Relaxed structures from a DFT study of an adatom of Zr on free-standing monolayer h-BN

They can include metastable forms and reference structures, such as a clean host or a free molecule. Learned potentials proposed many of the starting structures, and made any amorphous part.

A slab (B81N81Zr, charge -2), relaxed in HSE06:
163
Lattice="22.4557 0 0 -11.2278 19.4472 0 0 0 16" pbc="T T F"
N -2.495 10.087 6.848
N 0 10.087 6.848
B -3.742 10.805 6.843
B -1.248 10.805 6.836
B 1.247 10.805 6.843
N -3.742 12.245 6.826
N -1.248 12.246 6.816
N 1.246 12.245 6.827
B -4.99 12.965 6.844
B -2.495 12.965 6.818
B 0 12.965 6.818
B 2.494 12.965 6.844
N -2.494 14.405 6.816
N -0.001 14.405 6.817
B -3.742 15.125 6.838
B -1.248 15.125 6.819
B 1.247 15.125 6.838
N -1.248 16.565 6.827
B -2.495 17.286 6.844
B -0.001 17.286 6.844
B 7.486 -0.001 6.89
B 9.98 -0.001 6.862
B 12.475 -0.001 6.891
N 7.487 1.44 6.901
N 9.98 1.44 6.873
N 12.474 1.44 6.902
B 6.234 2.158 6.941
B 8.732 2.159 6.887
B 11.229 2.159 6.888
B 13.726 2.158 6.942
N 6.238 3.601 6.935
N 8.733 3.601 6.89
N 11.228 3.601 6.891
N 13.723 3.601 6.936
B 7.482 4.32 6.907
B 9.98 4.32 6.888
B 12.478 4.32 6.907
N 4.99 5.762 6.934
N 7.485 5.762 6.897
N 9.98 5.762 6.885
N 12.476 5.762 6.898
N 14.971 5.762 6.935
B 3.739 6.481 6.938
B 6.235 6.481 6.906
B 8.732 6.482 6.888
B 11.229 6.482 6.888
B 13.726 6.481 6.907
B 16.221 6.481 6.94
N -3.744 7.929 6.91
N -1.248 7.932 6.916
N 1.248 7.929 6.909
N 3.742 7.924 6.899
N 6.237 7.923 6.889
N 8.733 7.923 6.885
N 11.228 7.923 6.885
N 13.723 7.923 6.89
N 16.218 7.924 6.9
B -4.989 8.644 6.888
B -2.495 8.645 6.891
B 0 8.645 6.891
B 2.494 8.644 6.887
B 4.988 8.643 6.886
B 7.484 8.644 6.887
B 9.98 8.644 6.889
B 12.476 8.644 6.888
B 14.972 8.643 6.887
N -4.99 10.086 6.857
N 2.495 10.086 6.857
N 4.99 10.084 6.873
N 7.485 10.084 6.891
N 9.98 10.084 6.899
N 12.475 10.084 6.891
N 14.971 10.084 6.873
B -6.237 10.804 6.861
B 3.742 10.804 6.862
B 6.237 10.805 6.888
B 8.733 10.807 6.908
B 11.228 10.807 6.908
B 13.723 10.805 6.887
N -6.236 12.244 6.858
N 3.741 12.244 6.858
N 6.236 12.244 6.902
N 8.732 12.244 6.936
N 11.228 12.244 6.936
N 13.724 12.244 6.901
B -7.484 12.965 6.89
B 4.989 12.965 6.89
B 7.485 12.969 6.942
B 12.476 12.968 6.942
N -7.48 14.401 6.912
N -4.987 14.403 6.85
N 2.492 14.403 6.851
N 4.985 14.401 6.913
B -6.236 15.124 6.894
B 3.74 15.124 6.895
N -6.23 16.561 6.92
N -3.739 16.564 6.85
N 1.244 16.564 6.851
N 3.734 16.561 6.921
B -4.988 17.285 6.894
B 2.493 17.285 6.895
N -4.984 18.724 6.912
N -2.494 18.726 6.858
N -0.002 18.726 6.859
N 2.489 18.724 6.914
N 4.994 1.439 6.987
N 14.966 1.439 6.988
B 3.738 2.156 7.047
B 16.223 2.156 7.049
N 3.743 3.602 7.018
N 16.217 3.602 7.02
B 2.488 4.32 7.045
B 4.984 4.318 6.962
B 14.976 4.318 6.964
B 17.472 4.32 7.046
N -2.497 5.778 7.021
N 0.002 5.778 7.02
N 2.495 5.766 6.983
N 17.465 5.766 6.985
B -3.741 6.486 6.972
B -1.248 6.489 6.989
B 1.246 6.486 6.971
B 9.98 12.971 6.965
N 7.482 14.403 6.988
N 9.98 14.404 7.022
N 12.479 14.403 6.988
B -8.729 15.125 6.975
B 6.234 15.125 6.976
B 8.731 15.132 7.049
B 11.23 15.132 7.049
N -8.72 16.556 7.025
N 6.224 16.556 7.027
B -7.48 17.283 6.992
B 4.984 17.283 6.994
N -7.47 18.72 7.024
N 4.975 18.72 7.027
B -6.235 19.444 6.975
B 3.74 19.444 6.977
N 2.504 1.438 7.128
N 17.457 1.438 7.13
N 1.249 3.61 7.125
N 18.711 3.61 7.126
B -2.489 4.333 7.125
B -0.007 4.334 7.125
N 8.726 16.56 7.131
N 11.234 16.56 7.129
B -9.967 17.286 7.129
B 7.471 17.286 7.133
B -8.726 19.435 7.129
B 6.23 19.435 7.133
N 0.009 1.446 7.221
N 19.951 1.446 7.221
B 1.246 2.16 7.178
B 18.714 2.16 7.179
N -1.248 3.646 7.217
B 9.98 17.288 7.181
N -9.941 18.704 7.22
N 7.445 18.704 7.227
N 9.98 18.716 7.224
B -1.248 2.19 7.371
B -11.202 19.432 7.382
B 8.707 19.433 7.382
Zr 21.209 0.722 9.184

A slab (B81N81Zr, charge -2), relaxed in HSE06:
163
Lattice="22.4557 0 0 -11.2278 19.4472 0 0 0 16" pbc="T T F"
N 1.247 12.244 6.642
N -3.742 7.924 6.749
N -1.247 7.926 6.722
N 1.247 7.927 6.707
N 3.742 7.926 6.712
N 6.237 7.924 6.734
B -2.494 8.643 6.722
B 0 8.643 6.696
B 2.495 8.643 6.691
B 4.989 8.643 6.708
B 7.484 8.644 6.743
N -4.989 10.084 6.75
N -2.494 10.084 6.698
N 0 10.085 6.664
N 2.495 10.085 6.658
N 4.989 10.084 6.683
N 7.484 10.084 6.733
B -3.742 10.805 6.724
B -1.247 10.804 6.675
B 1.247 10.804 6.653
B 3.742 10.804 6.664
B 6.237 10.805 6.708
N -3.74 12.243 6.726
N -1.246 12.244 6.667
N 3.741 12.244 6.657
N 6.235 12.243 6.71
B -2.495 12.965 6.702
B 0 12.965 6.657
B 2.495 12.965 6.652
B 4.99 12.965 6.689
N -2.492 14.403 6.716
N 0.001 14.404 6.666
N 2.494 14.404 6.661
N 4.987 14.403 6.704
B -1.248 15.125 6.701
B 1.247 15.125 6.672
B 3.743 15.125 6.693
N -1.245 16.564 6.724
N 1.247 16.565 6.694
N 3.74 16.564 6.718
B -0.001 17.285 6.721
B 2.496 17.285 6.718
N 0.001 18.726 6.747
N 2.494 18.726 6.745
B 12.475 -0.002 6.755
N 9.98 1.439 6.801
N 12.475 1.44 6.775
N 14.971 1.439 6.801
B 8.725 2.156 6.839
B 11.225 2.158 6.79
B 13.725 2.158 6.791
B 16.226 2.156 6.84
N 8.732 3.601 6.826
N 11.227 3.601 6.795
N 13.723 3.601 6.797
N 16.219 3.601 6.831
B 7.477 4.317 6.834
B 9.976 4.319 6.804
B 12.475 4.32 6.795
B 14.974 4.319 6.808
B 17.473 4.317 6.841
N -2.494 5.765 6.806
N 0 5.77 6.801
N 2.495 5.77 6.797
N 4.989 5.765 6.796
N 7.484 5.762 6.793
N 9.98 5.762 6.791
N 12.475 5.762 6.793
N 14.971 5.762 6.798
N 17.467 5.762 6.804
B -3.739 6.481 6.786
B -1.245 6.481 6.776
B 1.247 6.482 6.767
B 3.74 6.481 6.768
B 6.234 6.48 6.774
B 8.729 6.481 6.782
B 11.227 6.483 6.791
B 13.724 6.483 6.795
B 16.221 6.481 6.793
N 8.732 7.923 6.764
N 11.227 7.924 6.791
N 13.723 7.924 6.796
N 16.219 7.923 6.778
B -4.989 8.644 6.759
B 9.979 8.647 6.782
B 12.475 8.648 6.804
B 14.971 8.647 6.792
N 9.979 10.085 6.792
N 12.475 10.085 6.825
N 14.971 10.085 6.802
B -6.237 10.808 6.787
B 8.732 10.808 6.773
B 11.228 10.813 6.832
B 13.723 10.813 6.838
N -6.235 12.243 6.808
N 8.73 12.243 6.794
B -4.99 12.967 6.78
B 7.485 12.967 6.766
N -4.984 14.401 6.808
N 7.479 14.401 6.794
B -3.743 15.126 6.776
B 6.238 15.126 6.764
N -3.736 16.562 6.808
N 6.231 16.562 6.797
B -2.497 17.285 6.78
B 4.992 17.285 6.772
N -2.493 18.725 6.807
N 4.988 18.725 6.802
B -1.251 19.445 6.785
B 3.746 19.445 6.782
N 7.486 1.439 6.887
N 17.465 1.439 6.886
B 6.223 2.152 6.941
B 18.727 2.153 6.941
N -1.248 3.61 6.934
N 1.248 3.618 6.939
N 3.743 3.61 6.931
N 6.237 3.602 6.883
N 18.714 3.602 6.888
B -2.488 4.318 6.877
B 0.002 4.322 6.893
B 2.493 4.322 6.891
B 4.982 4.318 6.871
N 11.226 12.245 6.88
N 13.724 12.245 6.886
B -7.485 12.973 6.878
B 9.98 12.973 6.868
B 12.475 12.981 6.938
N -7.477 14.401 6.936
N 9.972 14.401 6.927
B -6.236 15.127 6.899
B 8.731 15.127 6.887
N -6.223 16.558 6.945
N 8.719 16.558 6.935
B -4.991 17.284 6.899
B 7.486 17.284 6.889
N -4.982 18.722 6.938
N 7.477 18.722 6.93
B -3.75 19.442 6.879
B 6.245 19.442 6.874
N 4.993 1.442 7.041
N 19.958 1.442 7.037
N 12.475 14.402 7.037
N -9.98 18.727 7.037
B -1.23 2.157 7.054
B 1.248 2.168 7.094
B 3.725 2.157 7.055
B -8.727 15.142 7.055
B 11.222 15.142 7.05
B -7.479 17.283 7.098
B 9.974 17.282 7.09
B -6.249 19.434 7.059
B 8.744 19.434 7.051
N -0.001 1.469 7.171
N 2.496 1.47 7.175
N -8.708 16.551 7.174
N 11.203 16.551 7.169
N -7.46 18.713 7.178
N 9.955 18.713 7.169
B -9.981 17.309 7.373
B -11.208 19.436 7.369
B -8.753 19.436 7.382
Zr -9.988 18.726 9.358

A slab (B81N81Zr, charge -1, net moment 1 μB), relaxed in HSE06:
163
Lattice="22.4557 0 0 -11.2278 19.4472 0 0 0 16" pbc="T T F"
N -3.743 7.923 6.642
N -1.248 7.923 6.636
N 1.247 7.925 6.641
B -4.99 8.643 6.645
B -2.495 8.642 6.631
B 0 8.642 6.626
B 2.494 8.642 6.635
N -4.991 10.083 6.641
N -2.496 10.083 6.617
N -0.001 10.084 6.605
N 2.494 10.084 6.611
N 4.988 10.084 6.629
B -3.744 10.805 6.63
B -1.248 10.804 6.608
B 1.246 10.803 6.603
B 3.741 10.803 6.615
B 6.236 10.803 6.641
N -3.743 12.244 6.634
N -1.248 12.244 6.604
N 1.247 12.244 6.596
N 3.741 12.244 6.609
N 6.235 12.243 6.64
B -2.496 12.965 6.624
B -0.001 12.964 6.602
B 2.494 12.964 6.603
B 4.989 12.964 6.627
N -2.494 14.404 6.637
N 0 14.404 6.609
N 2.494 14.404 6.608
N 4.987 14.404 6.635
B -1.249 15.125 6.632
B 1.246 15.125 6.615
B 3.741 15.125 6.627
N 1.247 16.565 6.629
N 3.74 16.565 6.64
B -0.002 17.285 6.649
B 2.494 17.285 6.64
B 12.473 -0.002 6.666
B 14.97 -0.002 6.671
N 9.979 1.439 6.715
N 12.474 1.439 6.676
N 14.969 1.439 6.678
N 17.464 1.439 6.72
B 11.224 2.159 6.695
B 13.722 2.159 6.677
B 16.22 2.158 6.695
N 8.731 3.6 6.743
N 11.226 3.6 6.696
N 13.722 3.6 6.677
N 16.217 3.6 6.687
N 18.712 3.601 6.723
B -2.491 4.318 6.726
B 9.975 4.319 6.711
B 12.473 4.32 6.683
B 14.971 4.32 6.677
B 17.468 4.319 6.694
N -2.496 5.762 6.682
N -0.001 5.764 6.695
N 2.494 5.767 6.715
N 4.989 5.764 6.724
N 7.483 5.761 6.716
N 9.978 5.761 6.696
N 12.474 5.761 6.678
N 14.969 5.761 6.669
N 17.465 5.761 6.672
B -3.741 6.48 6.665
B -1.246 6.48 6.671
B 1.248 6.481 6.683
B 3.741 6.481 6.698
B 6.234 6.48 6.703
B 8.729 6.48 6.696
B 11.225 6.481 6.683
B 13.722 6.482 6.671
B 16.218 6.481 6.665
N 3.741 7.925 6.654
N 6.236 7.923 6.668
N 8.731 7.922 6.676
N 11.226 7.922 6.677
N 13.722 7.923 6.669
N 16.217 7.923 6.655
B 4.988 8.642 6.65
B 7.483 8.642 6.666
B 9.978 8.643 6.677
B 12.474 8.644 6.677
B 14.97 8.644 6.664
N 7.483 10.083 6.655
N 9.978 10.083 6.678
N 12.474 10.084 6.688
N 14.969 10.084 6.671
B -6.239 10.806 6.663
B 8.731 10.804 6.671
B 11.226 10.807 6.696
B 13.722 10.808 6.694
N -6.238 12.244 6.68
N 8.73 12.243 6.682
N 11.226 12.244 6.721
N 13.722 12.244 6.723
B -7.486 12.97 6.724
B -4.991 12.967 6.667
B 7.484 12.965 6.669
B 9.979 12.967 6.719
N -4.989 14.404 6.69
N 7.481 14.403 6.686
B -3.744 15.127 6.678
B 6.236 15.125 6.668
B 8.731 15.125 6.736
N -3.739 16.563 6.71
N -1.247 16.565 6.652
N 6.233 16.564 6.685
B -2.498 17.286 6.695
B 4.989 17.285 6.669
B 7.484 17.285 6.735
N -2.494 18.725 6.722
N -0.001 18.726 6.667
N 2.493 18.726 6.654
N 4.987 18.725 6.682
B -1.252 19.445 6.702
B 6.239 19.445 6.718
N 7.484 1.439 6.804
N 19.959 1.44 6.807
B -1.239 2.157 6.839
B 8.725 2.157 6.755
B 18.718 2.157 6.752
N -1.248 3.603 6.77
N 1.247 3.609 6.803
N 3.742 3.608 6.83
N 6.236 3.601 6.805
B 0.003 4.319 6.756
B 2.495 4.321 6.786
B 4.984 4.318 6.788
B 7.478 4.317 6.755
B 12.474 12.971 6.753
N -7.484 14.404 6.767
N 9.975 14.402 6.752
N 12.473 14.404 6.81
B -8.732 15.135 6.838
B -6.239 15.13 6.751
B 11.224 15.128 6.818
N -6.232 16.562 6.797
N 8.725 16.562 6.763
B -4.992 17.287 6.781
B 9.976 17.284 6.844
N -4.985 18.723 6.827
N 7.48 18.725 6.751
B -3.749 19.444 6.786
B 8.734 19.443 6.816
N -0.003 1.448 6.929
B 1.26 2.163 6.93
B 6.226 2.154 6.86
N -8.727 16.559 6.928
N 11.215 16.558 6.881
B -7.478 17.296 6.926
N 9.968 18.721 6.877
N 4.991 1.441 6.957
B 3.728 2.159 6.954
B 12.469 17.282 7.013
N -9.992 18.721 7.026
B -6.247 19.436 6.952
B 11.221 19.444 7.004
N 2.493 1.466 7.057
N -7.464 18.713 7.054
B 2.496 0.001 7.366
Zr -9.76 18.823 9.404

A slab (B81N81Zr, charge +2, net moment 2 μB), relaxed in rev-vdW-DF2:
163
Lattice="22.5838 0 0 -11.2919 19.5581 0 0 0 16" pbc="T T F"
B 7.53 0.003 6.95
B 10.035 0.003 6.95
N -2.509 5.792 6.945
B -3.767 6.523 6.941
B -1.252 6.523 6.94
N -3.765 7.966 6.927
N -1.254 7.966 6.927
N 1.256 7.968 6.939
N 16.309 7.968 6.94
B -5.02 8.694 6.928
B -2.509 8.693 6.92
B 0.002 8.694 6.927
B 2.512 8.692 6.944
B 15.053 8.692 6.944
N -5.019 10.141 6.921
N -2.509 10.14 6.913
N 0.001 10.141 6.921
N 2.511 10.141 6.942
N 15.055 10.141 6.943
B -6.274 10.864 6.93
B -3.765 10.866 6.913
B -1.254 10.866 6.913
B 1.255 10.864 6.93
N -6.275 12.315 6.931
N -3.765 12.315 6.912
N -1.254 12.315 6.912
N 1.256 12.315 6.93
B -7.526 13.035 6.948
B -5.018 13.039 6.921
B -2.509 13.039 6.911
B -0.001 13.039 6.92
B 2.507 13.035 6.948
N -5.02 14.489 6.926
N -2.509 14.488 6.915
N 0.001 14.489 6.926
B -6.269 15.212 6.945
B -3.763 15.213 6.922
B -1.256 15.213 6.922
B 1.25 15.212 6.945
N -3.764 16.662 6.931
N -1.255 16.662 6.931
B -5.013 17.388 6.948
B -2.509 17.387 6.933
B -0.005 17.388 6.948
N -2.509 18.835 6.942
B 2.528 0.009 7.042
B 5.028 0.005 6.981
B 12.537 0.005 6.982
B 15.038 0.009 7.043
B 20.074 0.044 7.007
N 2.512 1.451 7.038
N 5.021 1.451 6.985
N 7.529 1.45 6.955
N 10.037 1.45 6.955
N 12.544 1.451 6.985
N 15.053 1.451 7.038
N 20.074 1.455 6.997
B -1.239 2.194 7.013
B 1.272 2.184 7.036
B 3.775 2.18 7.002
B 6.279 2.177 6.966
B 8.783 2.176 6.954
B 11.286 2.177 6.967
B 13.79 2.18 7.002
B 16.293 2.184 7.037
B 18.804 2.194 7.013
N -1.252 3.622 6.985
N 1.257 3.623 7
N 3.766 3.623 6.986
N 6.275 3.623 6.965
N 8.783 3.623 6.957
N 11.291 3.623 6.966
N 13.799 3.623 6.987
N 16.308 3.623 7
N 18.817 3.622 6.985
B 5.025 4.349 6.97
B 7.53 4.348 6.959
B 10.035 4.348 6.96
B 12.54 4.349 6.97
B -2.509 4.355 6.965
B 0.009 4.356 6.98
B 2.519 4.352 6.981
B 15.047 4.352 6.982
B 17.556 4.356 6.981
N 0.002 5.795 6.956
N 2.511 5.795 6.963
N 5.02 5.795 6.963
N 7.528 5.795 6.961
N 10.037 5.795 6.962
N 12.545 5.795 6.964
N 15.054 5.795 6.964
N 17.563 5.795 6.957
B 1.26 6.523 6.952
B 3.768 6.521 6.959
B 6.276 6.519 6.962
B 8.783 6.517 6.963
B 11.289 6.519 6.962
B 13.797 6.521 6.959
B 16.305 6.523 6.952
N 3.765 7.968 6.954
N 6.274 7.967 6.967
N 8.783 7.967 6.973
N 11.291 7.967 6.967
N 13.8 7.968 6.955
B 5.02 8.689 6.962
B 7.528 8.687 6.976
B 10.037 8.687 6.976
B 12.545 8.689 6.963
N 5.02 10.14 6.97
N 7.528 10.139 6.993
N 10.037 10.139 6.993
N 12.546 10.14 6.97
B 3.764 10.861 6.958
B 6.273 10.856 6.989
B 8.783 10.853 7.007
B 11.292 10.856 6.989
B 13.802 10.861 6.958
N 3.765 12.313 6.965
N 6.274 12.312 7.008
N 8.783 12.312 7.039
N 11.291 12.312 7.008
N 13.8 12.313 6.966
B 5.015 13.027 6.991
B 7.526 13.02 7.04
B 10.039 13.02 7.04
B 12.55 13.027 6.991
N -7.53 14.489 6.955
N 2.511 14.489 6.955
N 5.019 14.485 6.999
N 12.546 14.485 7
B -8.774 15.208 6.98
B 3.756 15.208 6.98
B 6.262 15.191 7.026
B 11.304 15.191 7.026
N -8.78 16.663 7.002
N -6.273 16.663 6.96
N 1.254 16.663 6.96
N 3.762 16.663 7.002
N 6.264 16.656 7.019
N 11.301 16.656 7.019
B -10.013 17.386 7.032
B -7.516 17.388 6.989
B 2.497 17.388 6.989
B 4.994 17.386 7.032
B 7.492 17.359 7.04
B 10.074 17.359 7.039
N -7.526 18.836 7.006
N -5.018 18.836 6.958
N -0.001 18.836 6.958
N 2.508 18.836 7.006
B 0.035 0.02 7.126
B 17.53 0.02 7.127
N 0.002 1.449 7.074
N 17.563 1.449 7.074
N 7.528 14.487 7.078
N 10.037 14.487 7.078
B 8.783 15.174 7.115
N -10.037 18.836 7.086
N 5.018 18.836 7.087
N 8.783 16.674 7.163
N 7.541 18.829 7.189
N 10.024 18.829 7.188
Zr 8.783 18.135 9.089

A slab (B81N81Zr, charge +1, net moment 3 μB), relaxed in rev-vdW-DF2:
163
Lattice="22.5838 0 0 -11.2919 19.5581 0 0 0 16" pbc="T T F"
N -1.255 7.968 6.942
B -2.511 8.696 6.943
B 0.002 8.696 6.943
N -2.51 10.141 6.936
N 0 10.141 6.937
B -3.765 10.866 6.941
B -1.255 10.867 6.93
B 1.256 10.866 6.941
N -3.764 12.314 6.934
N -1.255 12.314 6.924
N 1.255 12.314 6.935
B -5.018 13.038 6.942
B -2.509 13.039 6.926
B 0 13.039 6.927
B 2.509 13.038 6.943
N -5.019 14.487 6.939
N -2.509 14.488 6.927
N 0 14.488 6.928
N 2.51 14.487 6.94
B -6.271 15.209 6.947
B -3.763 15.211 6.934
B -1.255 15.212 6.93
B 1.254 15.211 6.935
B 3.762 15.209 6.946
N -6.273 16.661 6.947
N -3.764 16.661 6.942
N -1.255 16.661 6.94
N 1.255 16.661 6.941
N 3.764 16.661 6.945
B -5.015 17.385 6.948
B -2.508 17.386 6.946
B -0.001 17.386 6.946
B 2.506 17.385 6.947
B 2.526 -0.001 6.986
B 5.027 0.002 6.973
B 7.532 0.002 6.967
B 10.037 0.001 6.967
B 12.543 0.002 6.966
B 15.047 0.002 6.97
B 17.549 -0.001 6.982
N 2.51 1.449 7.031
N 7.529 1.45 6.982
N 10.037 1.45 6.982
N 12.546 1.45 6.981
N 17.565 1.449 7.026
N 5.02 1.45 6.99
N 15.055 1.45 6.988
B -1.255 2.21 7.002
B 3.775 2.178 7.011
B 6.279 2.176 6.99
B 8.784 2.175 6.988
B 11.29 2.175 6.988
B 13.796 2.176 6.989
B 16.3 2.178 7.007
N -1.255 3.636 6.963
N 1.255 3.622 7.027
N 3.766 3.623 7.014
N 6.275 3.623 7.001
N 8.783 3.623 7
N 11.292 3.623 7
N 13.8 3.623 7
N 16.309 3.623 7.012
N 18.819 3.622 7.023
B 7.531 4.349 7.003
B 10.037 4.348 7.004
B 12.543 4.349 7.003
B -2.516 4.361 6.978
B 0.007 4.361 6.98
B 2.519 4.353 7.008
B 5.025 4.35 7.004
B 15.049 4.35 7.003
B 17.556 4.353 7.006
N -2.511 5.798 6.962
N 0.002 5.798 6.963
N 2.511 5.796 6.987
N 5.02 5.796 6.999
N 7.529 5.796 7.007
N 10.037 5.795 7.011
N 12.546 5.796 7.008
N 15.054 5.796 7
N 17.564 5.796 6.986
B -3.769 6.526 6.968
B -1.255 6.527 6.951
B 1.26 6.526 6.968
B 3.769 6.523 6.987
B 6.277 6.521 7.001
B 8.784 6.52 7.01
B 11.291 6.52 7.01
B 13.798 6.521 7.002
B 16.305 6.523 6.987
N -3.765 7.969 6.957
N 1.256 7.969 6.957
N 3.765 7.968 6.978
N 6.274 7.968 6.997
N 8.783 7.968 7.01
N 11.292 7.968 7.01
N 13.8 7.968 6.999
N 16.309 7.968 6.979
B -5.022 8.695 6.963
B 2.513 8.695 6.963
B 5.021 8.693 6.984
B 7.529 8.692 7.002
B 10.037 8.691 7.009
B 12.545 8.692 7.003
B 15.053 8.693 6.986
N -5.019 10.141 6.955
N 2.51 10.141 6.955
N 5.02 10.141 6.978
N 7.529 10.141 6.997
N 10.037 10.14 7.006
N 12.546 10.141 6.998
N 15.055 10.141 6.979
B -6.274 10.865 6.963
B 3.765 10.865 6.962
B 6.274 10.863 6.984
B 8.783 10.862 7
B 11.292 10.862 7.001
B 13.8 10.863 6.986
N -6.274 12.314 6.956
N 3.765 12.314 6.956
N 6.274 12.313 6.978
N 8.783 12.313 6.998
N 11.292 12.313 6.999
N 13.801 12.313 6.979
B -7.527 13.035 6.964
B 5.018 13.035 6.963
B 7.528 13.033 6.987
B 10.037 13.031 7.003
B 12.547 13.033 6.988
N -7.528 14.486 6.96
N 5.019 14.486 6.958
N 7.529 14.486 6.987
N 10.037 14.486 7.013
N 12.546 14.486 6.988
B -8.779 15.204 6.971
B 6.27 15.204 6.97
B 8.781 15.2 7.008
B 11.293 15.2 7.009
N -8.781 16.657 6.968
N 6.272 16.657 6.966
N 8.783 16.66 7.029
N 11.292 16.66 7.03
B -10.028 17.372 6.985
B -7.522 17.382 6.957
B 5.013 17.382 6.954
B 7.518 17.371 6.983
N -10.025 18.827 6.971
N -7.524 18.834 6.969
N -5.017 18.835 6.962
N -2.509 18.835 6.96
N 0 18.835 6.96
N 2.508 18.835 6.96
N 5.015 18.834 6.965
N 7.516 18.827 6.967
B -11.26 19.54 7.006
B 8.751 19.54 7.004
N -0.008 1.444 7.095
N 20.083 1.444 7.092
B 1.277 2.186 7.064
B 18.797 2.186 7.06
B 10.037 17.359 7.065
N 10.037 18.844 7.096
Zr 21.327 0.727 9.076

A slab (B81N81Zr, net moment 4 μB), relaxed in rev-vdW-DF2:
163
Lattice="22.5838 0 0 -11.2919 19.5581 0 0 0 16" pbc="T T F"
B 5.023 0 6.929
B 7.53 0 6.926
B 10.037 0 6.927
B 12.545 0 6.931
B 15.051 0 6.936
N 5.021 1.449 6.941
N 7.529 1.449 6.934
N 10.037 1.449 6.935
N 12.546 1.449 6.939
N 15.054 1.449 6.948
B 6.275 2.174 6.942
B 8.783 2.174 6.938
B 11.292 2.174 6.94
B 13.8 2.174 6.948
N -1.254 3.64 6.92
N 6.274 3.622 6.948
N 8.783 3.622 6.944
N 11.292 3.622 6.946
B 7.529 4.347 6.947
B 10.037 4.347 6.947
B -2.511 4.356 6.937
B 0.002 4.356 6.936
N -2.511 5.801 6.927
N 0.002 5.801 6.926
N 2.511 5.797 6.943
N 5.02 5.795 6.948
N 7.529 5.795 6.948
N 10.037 5.795 6.949
N 17.564 5.797 6.946
B -3.766 6.523 6.934
B -1.254 6.524 6.922
B 1.257 6.523 6.932
B 3.766 6.521 6.942
B 6.274 6.52 6.946
B 8.783 6.519 6.948
B 11.292 6.519 6.95
B 13.801 6.52 6.95
B 16.309 6.521 6.945
N -3.765 7.971 6.925
N -1.254 7.971 6.917
N 1.256 7.971 6.925
N 3.765 7.969 6.935
N 6.274 7.968 6.942
N 8.783 7.968 6.947
N 11.292 7.968 6.948
N 13.801 7.968 6.944
N 16.31 7.969 6.936
B -5.02 8.694 6.928
B -2.51 8.695 6.918
B 0.001 8.695 6.918
B 2.511 8.694 6.927
B 5.02 8.693 6.937
B 7.528 8.692 6.944
B 10.037 8.692 6.948
B 12.546 8.692 6.945
B 15.055 8.693 6.938
N -5.019 10.142 6.921
N -2.509 10.143 6.913
N 0 10.143 6.914
N 2.51 10.142 6.922
N 5.019 10.141 6.933
N 7.528 10.141 6.942
N 10.037 10.141 6.947
N 12.547 10.141 6.942
N 15.056 10.141 6.931
B -6.273 10.865 6.924
B -3.764 10.866 6.915
B -1.254 10.866 6.911
B 1.255 10.866 6.916
B 3.764 10.865 6.926
B 6.274 10.865 6.937
B 8.783 10.865 6.946
B 11.292 10.865 6.945
B 13.801 10.865 6.935
N -6.273 12.314 6.918
N -3.764 12.314 6.91
N -1.254 12.315 6.909
N 1.255 12.314 6.913
N 3.764 12.314 6.923
N 6.273 12.313 6.935
N 8.783 12.313 6.948
N 11.292 12.313 6.947
N 13.802 12.313 6.932
B -7.527 13.037 6.924
B -5.018 13.038 6.912
B -2.509 13.039 6.908
B 0 13.039 6.91
B 2.509 13.038 6.917
B 5.018 13.037 6.928
B 7.528 13.037 6.943
B 12.547 13.037 6.94
N -7.526 14.485 6.92
N -5.017 14.487 6.909
N -2.509 14.487 6.907
N 0 14.487 6.91
N 2.508 14.487 6.915
N 5.017 14.485 6.926
N 7.527 14.486 6.944
N 12.548 14.486 6.94
B -8.78 15.208 6.928
B -6.271 15.21 6.913
B -3.763 15.211 6.908
B -1.254 15.212 6.909
B 1.254 15.211 6.913
B 3.762 15.21 6.92
B 6.271 15.208 6.933
N -8.778 16.656 6.923
N -6.27 16.659 6.912
N -3.763 16.66 6.91
N -1.254 16.66 6.912
N 1.254 16.66 6.916
N 3.761 16.659 6.919
N 6.269 16.656 6.928
B -10.029 17.378 6.934
B -7.523 17.382 6.917
B -5.016 17.384 6.914
B -2.508 17.385 6.914
B -0.001 17.385 6.917
B 2.507 17.384 6.921
B 5.014 17.382 6.924
B 7.52 17.378 6.937
N -10.021 18.824 6.918
N -7.521 18.832 6.923
N -5.016 18.833 6.921
N -2.508 18.834 6.921
N -0.001 18.834 6.924
N 2.507 18.833 6.928
N 5.013 18.832 6.929
N 7.512 18.824 6.921
B -8.773 19.555 6.934
B 6.264 19.555 6.938
N 0 1.449 6.997
N 2.512 1.448 6.964
N 17.563 1.448 6.968
N 20.075 1.449 6.998
B -1.254 2.198 6.977
B 1.267 2.18 6.987
B 3.768 2.174 6.957
B 16.307 2.174 6.962
B 18.808 2.18 6.989
N 1.256 3.624 6.965
N 3.765 3.622 6.961
N 13.801 3.622 6.953
N 16.31 3.622 6.965
N 18.819 3.625 6.967
B 2.512 4.349 6.958
B 5.02 4.347 6.953
B 12.546 4.347 6.951
B 15.055 4.347 6.958
B 17.563 4.349 6.961
N 12.546 5.795 6.951
N 15.055 5.795 6.952
B 10.037 13.037 6.952
N 10.037 14.486 6.96
B 8.782 15.208 6.958
B 11.293 15.208 6.957
N 8.781 16.658 6.965
N 11.294 16.658 6.964
B 10.037 17.371 6.987
N 10.037 18.834 6.997
B -11.27 19.545 6.976
B 8.761 19.545 6.977
Zr 21.331 0.724 9.093
